crystal; space group; functional; result; lab value
Ca2GeSi2; C2/m; DFT-r2SCAN; "lightness (L*) 69; redness (a*) 3; b* coordinate in CIELAB colour space -3; colour coordinate C* (CIELAB) 4"; -
C₁₂H₁₂ClNO₅; P2₁; r2SCAN+rVV10 shifted to the HSE06 gap; "static refractive index n(0) 1.70; electronic dielectric constant 2.89; index of refraction n for 589 nm light 1.73; optical birefringence (λ → ∞) 0.115; birefringence at a wavelength of 589 nm 0.130; Vd 31"; -
Li2Y2US6; C2/m; DFT-r2SCAN; U spin moment magnitude (with SOC) 1.76 Bohr magnetons; -
BaRh₄S₈; C2/m; r2SCAN shifted to the HSE06 gap; "static refractive index n(0) 3.48; electronic dielectric constant 12.1; index of refraction n for 589 nm light 4.61; optical birefringence (λ → ∞) 0.109; birefringence at a wavelength of 589 nm 0.185; direct-transition absorption onset at α = 1 × 10⁴ cm⁻¹ 1.95 eV"; -
LaAg6Ga2; P4/mmm; DFT-r2SCAN; "elastic shear modulus 25.6 GPa; E 70.0 GPa; Poisson's coefficient ν 0.37; mass density 8.79 g/cm3; bulk modulus (K) 88.4 GPa; universal anisotropy index A^U 2.6"; -
Ba₃Rh₃In; Cmcm; DFT-r2SCAN; "wavelength at the reflectance minimum 520 nm; reflectance at the dip minimum 49 %"; -
NbSe₃; P2₁/m; r2SCAN+rVV10; "elastic shear modulus 28.7 GPa; E 73.3 GPa; Poisson's coefficient ν 0.28; mass density 6.41 g/cm3; bulk modulus (K) 48.3 GPa; universal anisotropy index A^U 4.2"; NbSe3 (monoclinic, Pm): density 6.406 g/cm³
RuBrF₃; Cmmm; r2SCAN+rVV10; "effective mass of electrons along the crystallographic a axis 7.2 m_e; conduction-band effective mass along b 8.1 m_e; electron effective mass along c 45 m_e"; -
Ca₄CuZn₃; Pmm2; DFT-r2SCAN; "shortest Cu–Zn distance 2.50 Å; NN Zn–Zn separation 2.57 Å; shortest Ca–Cu distance 3.04 Å; shortest Ca–Zn distance 3.07 Å"; -
La₉In₂Sn; P4/mmm; DFT-r2SCAN; "mean net atomic charge of La from Bader analysis 0.60 e; mean net atomic charge of In from Bader analysis -1.76 e; mean net atomic charge of Sn from Bader analysis -1.85 e"; -
β-Cu₂P₂O₇; C2/m; DFT-r2SCAN; elastic tensor component C46 25.6 GPa; -
Sc₄Au₂O; I4/mmm; DFT-r2SCAN; average imaginary part of the interband relative permittivity (800–2500 nm) 21; -
Zr2PdZn2; C2/m; DFT-r2SCAN; DOS at the Fermi level 0.76 per eV per atom; -
Fr6OTe2; P-3m1; r2SCAN+rVV10; "⟨V_Bader⟩(Fr) 42.6 Å³; ⟨V_Bader⟩(O) 18.6 Å³; ⟨V_Bader⟩(Te) 60.7 Å³"; -
CrNi3As4; P2/m; DFT-r2SCAN; B0 129 GPa; -
(N2H5)(N5); P21/c; r2SCAN+rVV10; E_f 0.06 eV/atom; -